First-principles data

crystal  space group  system  method  mean electron mass [electron masses]
SbAs3Te6  P21/m  +2.4% biaxial strain in the (001) plane  TM  0.19